{"formula": "NaInBr2", "sg": "P4/mmm", "xc": "r2SCAN+rVV10", "crystallographic density D_x [g/cc]": 3.92, "energy relative to competing phases [meV atom⁻¹]": 90, "cohesive energy [eV per atom]": 2.87}
{"formula": "thorium chloride", "sg": "I41/amd, #141", "xc": "r²SCAN", "crystallographic density D_x [g/cc]": 4.48, "energy relative to competing phases [meV atom⁻¹]": 10, "cohesive energy [eV per atom]": 4.74, "lab value": "density = 4.59 g/cm³ (tetragonal), cohesive energy = 4.75 eV per atom (heats of formation)"}
{"formula": "Ca7ZnTi8O24", "sg": "R3, #146", "xc": "r²SCAN", "crystallographic density D_x [g/cc]": 4.12, "cohesive energy [eV per atom]": 6.36}
{"formula": "YRh3Si2", "sg": "P6/mmm, #191", "xc": "r2SCAN+rVV10", "crystallographic density D_x [g/cc]": 7.98, "energy relative to competing phases [meV atom⁻¹]": 49, "cohesive energy [eV per atom]": 6.32, "D(E_F) [per eV per atom]": 0.25}
{"formula": "CeCo12B6", "sg": "R-3m, #166", "xc": "r²SCAN", "crystallographic density D_x [g/cc]": 8.11, "energy relative to competing phases [meV atom⁻¹]": -8, "cohesive energy [eV per atom]": 5.40, "D(E_F) [per eV per atom]": 0.47}
{"formula": "KCo2As2", "sg": "I4/mmm, #139", "xc": "r2SCAN+rVV10", "crystallographic density D_x [g/cc]": 5.44, "energy relative to competing phases [meV atom⁻¹]": -41, "cohesive energy [eV per atom]": 3.77, "D(E_F) [per eV per atom]": 0.35}
{"formula": "CaSi2", "sg": "Cmmm", "xc": "r²SCAN", "crystallographic density D_x [g/cc]": 2.57, "energy relative to competing phases [meV atom⁻¹]": 85, "cohesive energy [eV per atom]": 4.15, "D(E_F) [per eV per atom]": 0.36, "lab value": "CaSi2 (R-3m): density = 2.5 g/cm³ (298 K)"}
{"formula": "ZrNbP", "sg": "Pnma", "xc": "r²SCAN", "crystallographic density D_x [g/cc]": 6.97, "energy relative to competing phases [meV atom⁻¹]": -107, "cohesive energy [eV per atom]": 6.37, "D(E_F) [per eV per atom]": 0.44}
{"formula": "Ca4Pd3H9", "sg": "Immm, #71", "xc": "r2SCAN+rVV10", "crystallographic density D_x [g/cc]": 4.40, "energy relative to competing phases [meV atom⁻¹]": 14, "cohesive energy [eV per atom]": 3.32, "D(E_F) [per eV per atom]": 0.17}
{"formula": "Hg2GeS4", "sg": "P-42m, #111", "xc": "r²SCAN", "crystallographic density D_x [g/cc]": 5.74, "cohesive energy [eV per atom]": 2.66}
{"formula": "Ba3TlH", "sg": "Pm-3m, #221", "xc": "r²SCAN", "crystallographic density D_x [g/cc]": 5.79, "energy relative to competing phases [meV atom⁻¹]": 85, "cohesive energy [eV per atom]": 2.46, "D(E_F) [per eV per atom]": 0.37}
{"formula": "La6InGa", "sg": "P4/mmm, #123", "xc": "r2SCAN+rVV10", "crystallographic density D_x [g/cc]": 6.89, "energy relative to competing phases [meV atom⁻¹]": 32, "cohesive energy [eV per atom]": 4.24, "D(E_F) [per eV per atom]": 1.34}
{"formula": "PrPtSb", "sg": "F-43m, #216", "xc": "r²SCAN", "crystallographic density D_x [g/cc]": 9.79, "energy relative to competing phases [meV atom⁻¹]": -97}
{"formula": "CuGeSe2Br", "sg": "Pmn21, #31", "xc": "r2SCAN+D4", "crystallographic density D_x [g/cc]": 5.01, "energy relative to competing phases [meV atom⁻¹]": 6}
{"formula": "Mg2VN3", "sg": "Cc, #9", "xc": "r²SCAN", "crystallographic density D_x [g/cc]": 3.24, "energy relative to competing phases [meV atom⁻¹]": 42, "cohesive energy [eV per atom]": 4.86}
{"formula": "RbCuSe", "sg": "Cmcm, #63", "xc": "r2SCAN+rVV10", "crystallographic density D_x [g/cc]": 4.29, "cohesive energy [eV per atom]": 3.30}